DFT results

[r²SCAN+rVV10] trigonal Al3InSb4 (P3m1): average volume per atom = 30.5 Å^3/atom